r²SCAN+rVV10//rev-vdW-DF2 gives CCHCHC(C)CCHO* dissociation into CCHCHC(C)C* and HCO* on Ru(0001) (remark: not checked against measurements) a Δ<sub>r</sub>E for separately adsorbed species of 0.09 eV.
r²SCAN+rVV10//rev-vdW-DF2 predicts that the reaction cyclo[C(C)CHCHCHCHCH]* → CHCHCHCHCHCC* on Mo(110) (remark: not checked against measurements) has a Δ<sub>r</sub>E for separately adsorbed species of -0.42 eV.